According to r²SCAN on r²SCAN+rVV10 geometries, a surface Al atom (bonded to 6 Al, and to C of the adsorbate; 0.6 Å above the adsorbate-free surface's top heavy atom) beside the adsorbed product of the step AlMe2(OiPr) → AlMe(OiPr)* + Me* on bare Al(111) surface (at a coverage of 0.91/nm²) (remark: the product may have lower forms) has a ground-state q_Bader(Al) of 1.00 e and a Bader atomic charge q(Al) in the core-hole final state, hole charge counted of -0.28 e.

According to r²SCAN+rVV10, a Ti atom (in C6H18N3Ti; bonded to 3 N, and to O of the surface) of the adsorbed product of the step O-H* + Ti(NMe2)4 → O-Ti(NMe2)3* + HNMe2 on AlN(10-10) slab with each top Al terminated by a single OH and each top N by a single H (at a coverage of 1.08/nm²) (remark: the surface is metastable, as it has a lower form; the product may have lower forms) has a shortest Ti–N bond length of 1.89 angstrom, a longest Ti–N bond length of 1.94 angstrom, a length of the Ti-O bond to the substrate of 1.80 angstrom and a height h above the top non-H atom of the adsorbate-free slab of 1.8 angstrom.

At the HSE06 on r²SCAN geometries level, an extra Ga atom in amorphous SiO2 of low density (charge +1, Fermi level at mid-gap, mean over cells' lowest sites) (remark: not checked against measurements; the glass is a bond-switching model) shows a solution energy relative to a free gallium atom of -1.98 eV.

At the r²SCAN with semicore states level, a Ga atom (bonded to 4 O at 1.80 to 2.00 Å) in amorphous InGaZnO4 (cooled at 3 K/ps) (defect-free, quenched sample 6) (remark: such values missed their lab check; a learned potential made the glass) shows a ⁷¹Ga C_Q of 25.3 MHz.

At the rev-vdW-DF2 level, the band of the antisymmetric Hf-O stretch of O bonded to three Hf (mixed with the antisymmetric Hf-O stretch of O bonded to two Hf; skeletal bend at Hf bonded to seven O; one mode per cell) at the reacting site after the step O-H* + O-Hf(OH)3* → (O)2Hf(OH)2* + H2O (earlier: HfCl4 binds at O-H and loses Cl as HCl, then H2O replaces the grafted group's Cl with OH, releasing HCl (three times)) on hydroxylated monoclinic HfO2(-111), with 2.3 terminal OH and 2.3 bridging OH per nm² (1.3 nm² cell) (remark: such values missed their lab check in r2SCAN+rVV10; the product may have lower forms) shows a harmonic vibrational wavenumber ν̃ of 816 1/cm.

At the r²SCAN+rVV10 level, the reaction O-AlMe(OiPr)* + N2O → O-Al(OMe)(OiPr)* + N2 (oxidant's insertion; following O-H* + AlMe2(OiPr) → O-AlMe(OiPr)* + CH4; the grafted Al is bonded to one O and one OH of the surface) on α-cristobalite SiO₂(101) surface with 4.9 single silanol groups/nm² (periodic cell with a 1.63 nm² cross section) (remark: not checked against measurements) shows a reactant Ead (negative for exothermic adsorption) of -0.30 eV, a ΔE_rxn (separated reactants → separated products) of -3.11 eV, a reaction energy ΔE from non-interacting reactants to adsorbed products, desorption not included of -3.26 eV and an E_des of the gas-phase product of 0.15 eV.

At the r²SCAN+rVV10 level, the etch step (*Ge)Si(OH)3 + H2O(g) → *GeH + Si(OH)4(g) (H2O breaking the last Si-Ge back bond) on slab of Ge(111) whose top-layer atoms are each capped with one H (periodic slab with a lateral area of 1.25 nm²) shows an interatomic distance between the newly bonded Ge and H atoms in the product of 1.54 angstrom.

According to r²SCAN, cleavage through a sheet of Os on Ir sites in the (111) plane of Ir (Fm-3m) (3.91 Os per nm² or 1 per 4 primitive cells of the plane, neutral cell, cut between atomic planes 2.22 Å apart) has an unrelaxed cleavage energy at full separation of 5.346 J/m^2.

At the ωB97M-V/SMD//B3LYP-D4 with no outer waters and a literature proton hydration energy level, the aqueous equilibrium [GeCl(H₂O)₂]⁺ + H₂O ⇌ [GeCl(OH)(H₂O)₂] + H⁺ (remark: this method missed its lab check; the method's mean absolute error on like measurements is 4.1 log units) shows an acidity constant pK_a at 25 °C of -4.0 and a standard Gibbs energy of reaction (ΔrG°) at 25 °C of -23.0 kJ mol⁻¹.

According to HSE, a Si atom (bonded to 3 O at 1.62 to 1.63 Å and 1 Si at 2.35 Å; 2.1 Å from the defect's centre; 0.8 Å into the amorphous SiO2 from the SiO2/Hf0.5Zr0.5O2 interface nearest the channel's lower face) at an O vacancy (charge 0; 0.8 Å into the amorphous SiO2 from the SiO2/Hf0.5Zr0.5O2 interface nearest the channel's lower face) in a stack of Hf₀.₅Zr₀.₅O₂/SiO₂/Si(001) (remark: one small model of the interface; atoms move off their sites) has a ground-state intrinsic atomic orbital charge q_IAO of Si of 1.36 e.

According to r²SCAN+rVV10, a single Pb adatom on monolayer MoSe2 has a nearest Se neighbor distance at the minimum-energy binding site of 2.75 angstrom, a height h at the preferred adsorption site, above the top atom of the clean surface of 2.71 angstrom, an atoms-in-molecules (AIM) charge at the lowest-energy site of 0.25 e and an abs(μ_spin) on the adatom (Hirshfeld, lowest site) of 1.39 Bohr magnetons.

According to r²SCAN+rVV10, HfS2 (P-3m1) (1T polytype, in tension along [10-10], other stresses relaxed) has a volume change at 1% tensile strain of 0.6 %, a volume change at 2.5% tensile strain of 1.6 %, a volume change at 5% tensile strain of 3.1 %, a volume change at 7.5% tensile strain of 4.7 %, a volume change at 10% tensile strain of 6.0 % and a volume change at 12.5% tensile strain of 7.3 %.

According to PBEsol on HSE06 geometries, a substitutional chromium impurity at the aluminum site in corundum (Al₂O₃) (charge +2, spin 1/2, about C1 symmetry, nucleus: O with 1 Cr at 1.68 Å and 3 Al at 1.99 to 2.23 Å, 1.68 Å from the atom with the most spin) has an isotropic ¹⁷O hyperfine constant A_iso of 4.23 MHz, a ¹⁷O dipolar hyperfine coupling T (A∥ = a_iso + 2T) of 3.51 MHz and a net unpaired spin inside the atomic Voronoi polyhedron of -0.055 electrons.

According to r²SCAN+rVV10, the reaction Si-O + H2S → Si-SH + H-O of one molecule with one Si-O bond in B/P co-doped amorphous silica (3 B and 2 P per 14 Si, Si₂₈B₆P₄O₇₅ supercell) (at a representative 1.61 Å Si–O bond, attacked Si coordinated by 4 O, leaving O by 2 Si, Si–O–Si angle 150°, before adsorption of the molecule) (remark: the glass is a bond-switching model) has a QTAIM charge of the attacked Si center of 3.27 e and a Bader charge q(O) of the leaving atom of -1.63 e.

At the r²SCAN level, ZnO (P63mc) with P on 2.78% of the Zn sites (1.2×10²¹ cm⁻³) (periodic array of neutral dopants, at the undoped r2SCAN lattice, site symmetry m, no spin-orbit coupling) (remark: not checked against measurements; another form is close in energy, and other methods may prefer it) shows an EF − EC (rigid-band approximation, undoped host at the same electron concentration) of 1.216 eV and a g(EF) of the undoped host in the rigid-band model at equal electron concentration of 2e+21 per eV per cm³.

According to HSE, Al on Mg's site next to Na on Mg's site in MgO (Fm-3m) (in its lowest form at each charge) (remark: not checked against measurements) has a V_rel (q = 0) of 0.6 Å^3, a lowest (most negative or least positive) strain derivative of the formation energy among defect orientations, (001) biaxial tension, q = 0 of -11 meV/%, a maximum dE_f/dε over defect orientations for biaxial tensile strain in the (001) plane, charge state 0 of -4 meV/%, a rate of change of the formation energy with uniaxial-stress tensile strain along [110], q = 0, lowest value over orientations of -14 meV/% and a rate of change of the formation energy with uniaxial-stress tensile strain along [110], q = 0, highest value over orientations of 10 meV/%.

According to LAK on r²SCAN geometries, a Zn atom (bonded to 4 O; 2.68 Å from the defect) at interstitial H (charge -1; as a hydroxyl; nearest metals Zn at 2.4 Å, Ga at 2.4 Å, Zn at 2.5 Å, Zn at 2.7 Å and Zn at 2.7 Å) in amorphous Ga-Zn oxide (Ga:Zn = 1:5) (remark: such values missed their lab check; a learned potential made the glass; metals trap two of the electrons, and in HSE06 such forms are almost never as stable as charge +1; includes a lasting rearrangement of the glass) has a ⁶⁷Zn NMR quadrupolar coupling parameter C_Q of 44.7 MHz.

At the r²SCAN level, a Zn atom (bonded to 4 O; 3.10 Å from the defect) at interstitial H (charge -1; as H on metal; nearest metals Zn at 1.6 Å, Ga at 2.1 Å, Ga at 2.4 Å, Zn at 3.0 Å and Zn at 3.1 Å) in amorphous oxide of Ga and Zn in the atomic ratio 1:1 (remark: such values missed their lab check; a learned potential made the glass; usually not the lowest form at this charge) shows a ⁶⁷Zn NMR quadrupolar coupling parameter C_Q of 32.6 MHz and a ηQ of 0.61.

According to rev-vdW-DF2 with HSE06 band edges, Rh on Bi's site in rhombohedral Bi2Se3 (R-3m) (with the pure elements as reservoirs) (remark: not checked against measurements) has an energy of defect formation with the Fermi level at the gap centre of 0.77 eV and a preferred defect charge q with the electron chemical potential at mid-gap of 0.00 e.

According to LAK with a full core hole on r²SCAN geometries, an O atom (neighbours Zn at 1.92 Å (which has 4 O), Zn at 1.97 Å (4 O), Zn at 2.01 Å (4 O), In at 2.29 Å (6 O)) in amorphous In-Ga-Zn oxide (In:Ga:Zn = 1:1:2) (defect-free, quenched sample 6, 1 eV broadening, energy scale calibrated to ZnO's measured peak) (remark: such values missed their lab check; a learned potential made the glass) has a leading-edge position of the O K-edge XAS at σ_abs = 0.25 Mb of 531.73 eV, an O K-edge absorption centroid position in the 528–548 eV window of 538.64 eV, an E_peak (O K-edge XAS, peak 1 of 2) of 534.2 eV and a photon energy of O K-edge absorption peak 2 of 2 of 537.2 eV.

At the DD-PBE0 on r²SCAN geometries level, an extra Y atom in fluorosilicate glass (SiOF) with 7% F (mean over cells' lowest sites) (remark: not checked against measurements; the glass is a bond-switching model) shows a trap level Et − Ev (3+/+) of 5.03 eV.

At the CCSD(T)//ωB97X-D3(BJ) level, gaseous ZrH (name: zirconium monohydride) (remark: a ground state's spin is unsure) shows an adiabatic electron affinity (AEA) of 0.94 eV.

According to HISS, an N dangling bond (backed by two Si) with O in place of the N near the interface of Si3N4 on the polar faces of Al0.25Ga0.75N (1.8 Å into the amorphous Si3N4 from interface 2, the N face, (000-1), of Al0.25Ga0.75N against Si3N4) (remark: one site in one model; one charge is only metastable; a nearby site is lower; a lower state of another sort isn't counted; the same calculation in HSE06 missed its lab check) has a thermodynamic charge transition level ε(0/-1) referenced to the Al₀.₂₅Ga₀.₇₅N valence band maximum of 5.59 eV.

According to PBEsol on HSE06 geometries, a substitutional silicon impurity at the zirconium site adjacent to a substitutional germanium impurity at the zirconium site in monoclinic ZrO₂ (P2₁/c) (charge +1, spin 1/2, about C1 symmetry, nucleus: O with 1 Si at 1.67 Å and 2 Zr at 2.44 to 2.61 Å, 2.14 Å from the atom with the most spin) has an isotropic ¹⁷O hyperfine constant A_iso of -50.8 MHz, a ¹⁷O dipolar hyperfine coupling T (A∥ = a_iso + 2T) of -60.1 MHz, a quadrupolar coupling constant χ of oxygen-17 of 6.08 MHz and a net unpaired spin inside the atomic Voronoi polyhedron of 0.381 electrons.

At the r²SCAN+rVV10 level, the band of the W-C stretch of CH bonded to two C and W (mixed with the skeletal bend at CH bonded to two C and W; skeletal bend at C bonded to two C, N and two W; the higher in wavenumber of 2 such; one mode per cell) at the reacting site after the step aniline → NHPh* + H* (aniline dissociates at a bond to H) on pristine W(110) (lateral cell size 1.1 nm²) (remark: the product may have lower forms) shows an average bond length for the stretching mode of 2.179 angstrom, a Cartesian IFC between the bonded atoms in the bond direction of 8.2 eV/Å² and a weight of the assigned motion in the band of 44 %.

At the rev-vdW-DF2 level, the Si₃H₈* → SiH₃SiH₂SiH₂* + H* reaction on tmm-precovered (2.1 tmm/nm²) RuSi(110) of CsCl type with Ru/Si termination (0.97 nm² cell, tmm: trimethylenemethane) (remark: this method missed its lab check on clean surfaces' barriers; an adsorbate has partly split; it may split as it lands) shows an activation energy from the adsorbed reactant of 1.16 eV.

According to r²SCAN+rVV10, a shorted metal/ZnO/metal structure ((0001)-oriented wurtzite film, Hf(0001) electrodes) (8 cation planes thick, hcp Hf strained to fit the film, single domain, planes counted from the interface that the polarization points away from) (remark: not checked against measurements; an interface reacted) has an out-of-plane polar shift between the cation and anion sublattices at cation layer 7 of 0.74 angstrom and an out-of-plane polar shift between the cation and anion sublattices at cation layer 8 of -2.01 angstrom.

According to rev-vdW-DF2//r²SCAN+rVV10, the reaction Ni(PEt3)2* + 2 Cl* → NiCl2(PEt3)2(g) at the added Ni atom (originally bonded to 4 Cl) on NiCl₂(10-14) with one added NiCl₂ unit (lateral cell area of 1.44 nm²) (remark: not checked against measurements; another spin state is close in energy) has a desorption energy of the volatile etch product of 1.76 eV.

At the r²SCAN+rVV10 level, Li and Sc co-doped wurtzite ZnO (16.7% and 16.7% of cation sites, respectively) (zero stress, single Zn₃₂Li₈Sc₈O₄₈ SQS, lowest-energy unconstrained switching path found, 48 f.u. reversed) (remark: not checked against measurements) shows a ferroelectric switching energy barrier of 18.5 meV per formula unit.

According to r²SCAN, an O atom (neighbours In at 2.16 Å (which has 6 O), In at 2.19 Å (6 O), In at 2.19 Å (4 O), In at 2.35 Å (6 O); 2.59 Å from the defect) at interstitial H (charge -1; as H on metal; nearest metals In at 1.9 Å, In at 2.7 Å, In at 2.9 Å, In at 3.1 Å and In at 3.2 Å) in am-In₂O₃ (remark: such values missed their lab check; a learned potential made the glass; usually not the lowest form at this charge; the sign means little, as η is near 1) has an oxygen-17 quadrupolar coupling C_Q of 0.93 MHz and a ηQ of 0.99.

According to ωB97M-V/C-PCM//B3LYP-D4, the Ge-Ge bond oxidation by aqueous H₂O₂ in wet etching of germanium (modeled as a GeH(GeH₃)₂-GeH₃ cluster) (etchant conc. 1 M, single-step oxidation, 3 added explicit H₂O) (remark: this method missed its lab check) has a Gibbs free energy of activation from the separated reactants, 2 × Ge–O formed, Ge–Ge and O–O broken, T = 25 °C of 177.6 kJ mol⁻¹.

At the r²SCAN+rVV10 level, the reaction Ga(CH3)3(g) → Ga(CH3)2* + CH3* (dissociative adsorption; Ga(CH3)2 goes to the As atom and CH3 to the Ga atom) at two bonded surface atoms (bare Ga and bare As) on clean GaAs(110) surface under +3.0% in-plane strain (1.44 nm² slab cell) shows an interatomic distance of the newly created Ga-As bond in the reaction product of 2.42 angstrom and an interatomic distance of the newly created C-Ga bond in the reaction product of 1.97 angstrom.